r²SCAN+rVV10 predicts that EuCl9 (R-3, No. 148) (remark: the magnetic order is undecided) has a max. atomic moment of 6.25 Bohr magnetons, a magnetisation μ0M of 0.25 T and an energetic preference for ferromagnetism over the lowest-lying alternative ordering of 0.0 meV per magnetic atom.

DFT (r2SCAN) gives Nb2FeC (P63/mmc, No. 194) a max. atomic moment of 2.73 Bohr magnetons, a magnetisation μ0M of 0.44 T, a magnitude of the spin polarization at the Fermi level of 10 % and an energetic preference for ferromagnetism over the lowest-lying alternative ordering of 12 meV per magnetic atom.

DFT (r2SCAN) predicts that Zr4C3H (R-3m) has a max. atomic moment of 0.10 Bohr magnetons, a magnetisation μ0M of 0.07 T and a magnitude of the spin polarization at the Fermi level of 48 %.

DFT (r2SCAN) predicts that Ca3Ni2 (I4/mmm) has a max. atomic moment of 0.67 Bohr magnetons, a magnetisation μ0M of 0.00 T, a magnitude of the spin polarization at the Fermi level of 0.0 % and an energetic preference for ferromagnetism over the lowest-lying alternative ordering of -9 meV per magnetic atom.